| compound | system | theory | remark | result |
|---|---|---|---|---|
| CO$_2$ adsorbed on OH-terminated amorphous SiO$_2$ (4.1 OH nm⁻²) | coverage 0.69 per nm², reacted: its C on 1 O, 1 of its O on 1 Si, inserted into a surface bond, and in the surface 1 Si-O bond opened | HSE06-D3//r2SCAN+rVV10 | the same calculation in r2SCAN+rVV10 missed its lab check; one small patch, and a learned potential made the glass; the surface is metastable, as it has a lower form; other products may be lower | reactive adsorption energy from the gas (negative if exothermic) -0.50 eV |
| gaseous SH(NEt2) | name: (diethylamido)hydridosulfur | ωB97X-D3(BJ) | - | Hirshfeld charge on the S atom 0.00 e; Hirshfeld charge on the lone H on the central S 0.04 e; Hirshfeld charge on the diethylamido ligand -0.04 e |
| Fe interstitial inside the layer of free-standing monolayer 2H-MoSe$_2$ | - | r2SCAN+rVV10 | the same atoms are lower as another defect; such values missed their lab check | transition level above valence band (+1/0) 0.76 eV; transition level below conduction band (+1/0) 0.81 eV; transition level relative to the vacuum level (+1/0) -4.82 eV; transition level above valence band (0/-1) 1.29 eV; transition level below conduction band (0/-1) 0.28 eV; transition level relative to the vacuum level (0/-1) -4.29 eV |
| CH$_3$CH(a) → CH$_2$CH(a) + H(a) on the Ru(0001) facet | - | harmonic transition-state theory on r2SCAN+rVV10//rev-vdW-DF2 | the same calculation in rev-vdW-DF2 missed its lab check on barriers | log10 of the forward rate constant in s⁻¹ (200 °C) 10.8; log10 of the forward rate constant in s⁻¹ (300 °C) 11.1; log10 of the forward rate constant in s⁻¹ (400 °C) 11.3; log10 of the backward rate constant in s⁻¹ (300 °C, per site at unit coverages) 7.3 |
| slab model of the orthorhombic Pca21 Hf$_{0.5}$Zr$_{0.5}$O$_2$ (111) surface (free-standing, 4 cation layers) | polar axis along c, alternating Hf and Zr planes, 1 OH⁻ adsorbed on the positive surface and 1 H⁺ on the negative surface per 45 Å² cell | r2SCAN+rVV10 | not checked against measurements | surface energy (mean of both faces, relative to the crystal and free H2O at 0 K) 1.22 J/m²; energy relative to the bulk monoclinic (P21/c) phase and free H2O at 0 K 471.5 meV per cation; energy of the crystal that it was cut from relative to the bulk monoclinic (P21/c) phase 38.7 meV per cation; energy change from the bare film (per pair of charges put on the faces, taking up H2O, negative if favorable) -2.310 eV |
| beta-Si$_3$N$_4$ (0001) (clean surface) | C atom (in C3H8Si; bonded to 2 H and Si, and to Si of the surface) of reacted SiMe3Cl (split into C3H8Si (on N and Si), H (on N) and Cl (on Si)), at a coverage of 0.67/nm² | r2SCAN ΔSCF on r2SCAN+rVV10 geometries | its lab check passed, but had no case like this; the surface is metastable, as it has a lower form; other products may be lower | core-level C 1s binding energy (from the vacuum level of the adsorbate-free surface, calibrated to one measured line) 288.82 eV |
| Si–Si acid hydrolysis of Si(SiH$_3$)(OH)$_2$-SiH$_3$ (silicon cluster model, aqueous, with H$_3$O⁺) | 3 additional explicit water molecules, 1 M etchant, direct pathway without adduct formation | ωB97M-V/SMD//B3LYP-D4 | this method missed its lab check; probably too high, as the hydronium must stay beside the bond | gas-phase electronic part of the Gibbs energy barrier at 25 °C 223.4 kJ/mol; continuum solvation part of the Gibbs energy barrier at 25 °C -154.0 kJ/mol; zero-point part of the Gibbs energy barrier at 25 °C 8.4 kJ/mol; thermal enthalpy part of the Gibbs energy barrier at 25 °C -5.8 kJ/mol; entropic (-TΔS) part of the Gibbs energy barrier at 25 °C 63.9 kJ/mol |
| P substituting for Al at the Σ5 (210)[001] symmetric tilt grain boundary in L12 Al3Sc | substituting for Al 1.3 Å from the boundary plane, one solute atom per 1.12 nm² | r2SCAN | not checked against measurements | segregation energy from a substitutional site in bulk Al3Sc (negative if bound) -0.93 eV |
| O2 adsorbed on bare C54-TiSi2(001) | coverage 0.64 per nm², reacted: split into 2 × O (on Si and Ti), 1 O-O bond opened | RPBE | not checked against measurements; the thin slab distorts; the surface is metastable, as it has a lower form; other products may be lower | reactive adsorption energy from the gas (negative if exothermic) -7.11 eV |
| reaction ZrClBr$_3$(g) + e⁻ → ZrClBr$_2$⁻(g) + Br(g) | - | B2GP-PLYP-D3(BJ)//ωB97X-D3(BJ) | not checked against measurements; a ground state's spin is unsure | thermochemical threshold energy at 0 K 2.94 eV |
| hydroxylated α-Al$_2$O$_3$ (0001) facet with bridge-bonded OH at a surface concentration of 15.3/nm² | Ru atom (in C8H8O2Ru; bonded to 6 C, and to O of the surface) of the adsorbed product of the step Ru(chd)(CO)3 → Ru(chd)(CO)2* + CO (chd = 1,3-cyclohexadiene), at a coverage of 0.73/nm² | HSE06 ΔSCF on r2SCAN+rVV10 geometries | not checked against measurements; the product may have lower forms; less sure for a transition metal in a compound | core-level Ru 3d5/2 binding-energy shift (relative to Ru bonded to 7 C in gaseous Ru(chd)(CO)3) -1.87 eV |
| w-Al$_{0.67}$Sc$_{0.33}$N with 18.8% Hf and 6.25% compensating vacancies on the cation sublattice | stress-free, Al$_{20}$Sc$_{16}$Hf$_9$N$_{48}$ SQS supercell, one configuration, monodomain | r2SCAN+rVV10 | not checked against measurements | piezoelectric constant e33 5.17 C/m²; piezoelectric constant e31 -0.91 C/m²; piezoelectric constant e15 -0.04 C/m²; piezoelectric constant e31,f of a clamped film -6.39 C/m² |